According to DFT (PBEsol), CaSn2Se2S [Amm2, no. 38] has a calculated bandgap of 0.0 eV.